| Formula | Symmetry | Functional | Real relative permittivity (n² − k²) at 633 nm | Im(ε) at 633 nm |
|---|---|---|---|---|
| monoclinic Ba2CaYTe4 | P2/m, monoclinic | r2SCAN+rVV10 | 4.6 | 0.49 |